Q: What does DFT-r2SCAN give for Ag2VF7 [C2/c]?
A: The hydrostatic pressure coefficient of the energy gap is -47.9 meV/GPa, the calculated band gap volume deformation potential is 1.40 eV, the calculated direct band gap deformation potential ∂Eg,dir/∂ln V is 1.40 eV and the bulk modulus is 29.1 GPa.